DFT results

Zr$_{3}$PN$_{6}$ [Cmc2$_{1}$] by DFT-r2SCAN -> mean Bader charge (Zr) 2.45 e, mean Bader charge (P) 3.54 e, mean Bader charge (N) -1.82 e
CrAl$_{3}$ [Pm$\bar{3}$m] by DFT-r2SCAN -> mean Bader charge (Cr) -0.16 e, mean Bader charge (Al) 0.05 e
Y2MgRu [P4/mmm] by DFT-r2SCAN -> mean Bader charge (Y) 1.36 e, mean Bader charge (Mg) -0.44 e, mean Bader charge (Ru) -2.28 e
CrMnIr$_{4}$Ga$_{2}$ [P4/mmm] by DFT-r2SCAN -> mean Bader charge (Cr) 1.11 e, mean Bader charge (Mn) 0.97 e, mean Bader charge (Ir) -0.92 e, mean Bader charge (Ga) 0.80 e
GdY$_{7}$O$_{12}$ [I2$_{1}$2$_{1}$2$_{1}$] by DFT-r2SCAN -> mean Bader charge (Gd) 2.12 e, mean Bader charge (Y) 2.21 e, mean Bader charge (O) -1.47 e
Cs$_{2}$Na$_{2}$ThSe$_{4}$ [C2/m] by r2SCAN+rVV10 -> mean Bader charge (Cs) 0.78 e, mean Bader charge (Na) 0.81 e, mean Bader charge (Th) 2.24 e, mean Bader charge (Se) -1.36 e
LiAgGeF$_{6}$ [P$\bar{3}$1c] by DFT-r2SCAN -> mean Bader charge (Li) 0.92 e, mean Bader charge (Ag) 0.85 e, mean Bader charge (Ge) 2.79 e, mean Bader charge (F) -0.76 e
Cs$_{2}$KTlCl$_{4}$ [P2/m] by r2SCAN+rVV10 -> mean Bader charge (Cs) 0.85 e, mean Bader charge (K) 0.86 e, mean Bader charge (Tl) 0.72 e, mean Bader charge (Cl) -0.82 e
Ca3Zn3In [C2/m] by DFT-r2SCAN -> mean Bader charge (Ca) 1.33 e, mean Bader charge (Zn) -1.08 e, mean Bader charge (In) -0.74 e
CsMnBi [P4/nmm] by r2SCAN+rVV10 -> mean Bader charge (Cs) 0.66 e, mean Bader charge (Mn) 0.65 e, mean Bader charge (Bi) -1.31 e
SrLa12Co6 [Im-3] by DFT-r2SCAN -> mean Bader charge (Sr) 0.69 e, mean Bader charge (La) 0.65 e, mean Bader charge (Co) -1.33 e
AgIn$_{3}$Bi$_{2}$ [Cmcm] by r2SCAN+rVV10 -> mean Bader charge (Ag) -0.23 e, mean Bader charge (In) 0.22 e, mean Bader charge (Bi) -0.21 e
MgNi5Zn4 [P4/mmm] by DFT-r2SCAN -> mean Bader charge (Mg) 1.55 e, mean Bader charge (Ni) -0.49 e, mean Bader charge (Zn) 0.22 e
Ba2Pt3ZnGa4 [P-4m2] by DFT-r2SCAN -> mean Bader charge (Ba) 1.29 e, mean Bader charge (Pt) -1.26 e, mean Bader charge (Zn) -0.05 e, mean Bader charge (Ga) 0.31 e
TaNiRh$_{2}$ [P4/mmm] by DFT-r2SCAN -> mean Bader charge (Ta) 1.53 e, mean Bader charge (Ni) -0.16 e, mean Bader charge (Rh) -0.69 e
NiCu$_{2}$Au [I$\bar{4}$m2] by DFT-r2SCAN -> mean Bader charge (Ni) 0.14 e, mean Bader charge (Cu) 0.21 e, mean Bader charge (Au) -0.56 e
C$_{24}$H$_{22}$Br$_{6}$N$_{4}$O$_{2}$Pt [P$\bar{1}$] by r2SCAN+rVV10 -> mean Bader charge (N) -1.34 e, mean Bader charge (H) 0.24 e, mean Bader charge (Pt) 0.70 e, mean Bader charge (C) 0.17 e, mean Bader charge (O) -1.23 e, mean Bader charge (Br) -0.38 e
La3Au4Sn2 [C2/m] by DFT-r2SCAN -> mean Bader charge (La) 1.62 e, mean Bader charge (Au) -1.04 e, mean Bader charge (Sn) -0.35 e
Sr$_{2}$SbAs$_{2}$ [P4/mbm] by r2SCAN+rVV10 -> mean Bader charge (Sr) 1.39 e, mean Bader charge (Sb) -0.19 e, mean Bader charge (As) -1.30 e
Cs$_{3}$La$_{2}$Br$_{9}$ [R$\bar{3}$c] by r2SCAN+rVV10 -> mean Bader charge (Cs) 0.87 e, mean Bader charge (La) 1.98 e, mean Bader charge (Br) -0.73 e
C$_{20}$H$_{6}$F$_{8}$N$_{6}$O$_{6}$ [P$\bar{1}$] by r2SCAN+rVV10 -> mean Bader charge (C) 0.97 e, mean Bader charge (H) 0.07 e, mean Bader charge (O) -1.16 e, mean Bader charge (N) -1.27 e, mean Bader charge (F) -0.67 e
C5H4NO3PSn [P21/c] by r2SCAN+rVV10 -> mean Bader charge (N) -1.35 e, mean Bader charge (H) 0.08 e, mean Bader charge (Sn) 1.48 e, mean Bader charge (C) 0.08 e, mean Bader charge (P) 3.71 e, mean Bader charge (O) -1.52 e
Ag$_{3}$Au$_{4}$Al$_{2}$ [C2/m] by DFT-r2SCAN -> mean Bader charge (Ag) 0.07 e, mean Bader charge (Au) -0.90 e, mean Bader charge (Al) 1.70 e
Cs$_{3}$LaBi$_{2}$O$_{6}$ [P$\bar{3}$m1] by r2SCAN+rVV10 -> mean Bader charge (Cs) 0.81 e, mean Bader charge (La) 2.19 e, mean Bader charge (Bi) 1.55 e, mean Bader charge (O) -1.29 e
Rb2LaPaSe4 [P2/m] by r2SCAN+rVV10 -> mean Bader charge (Rb) 0.78 e, mean Bader charge (La) 1.80 e, mean Bader charge (Pa) 1.94 e, mean Bader charge (Se) -1.33 e
Fe$_{2}$Pd$_{8}$Sn [C2/m] by DFT-r2SCAN -> mean Bader charge (Fe) 0.81 e, mean Bader charge (Pd) -0.31 e, mean Bader charge (Sn) 0.83 e
silver sulfide [P2$_{1}$2$_{1}$2$_{1}$] by DFT-r2SCAN -> mean Bader charge (Ag) 0.37 e, mean Bader charge (S) -0.74 e
YMgZn$_{5}$ [Pnma] by DFT-r2SCAN -> mean Bader charge (Y) 1.58 e, mean Bader charge (Mg) 1.54 e, mean Bader charge (Zn) -0.62 e
Rb$_{4}$CdU$_{3}$O$_{12}$ [Im$\bar{3}$m] by DFT-r2SCAN -> mean Bader charge (Rb) 0.85 e, mean Bader charge (Cd) 1.38 e, mean Bader charge (U) 2.97 e, mean Bader charge (O) -1.14 e
K$_{2}$BePo$_{2}$ [Ibam] by r2SCAN+rVV10 -> mean Bader charge (K) 0.78 e, mean Bader charge (Be) 1.44 e, mean Bader charge (Po) -1.50 e
BaRhPtGe$_{2}$ [I$\bar{4}$m2] by DFT-r2SCAN -> mean Bader charge (Ba) 1.30 e, mean Bader charge (Rh) -0.40 e, mean Bader charge (Pt) -0.84 e, mean Bader charge (Ge) -0.03 e
Ca5Ag4Zn [P4/mmm] by DFT-r2SCAN -> mean Bader charge (Ca) 1.33 e, mean Bader charge (Ag) -1.33 e, mean Bader charge (Zn) -1.29 e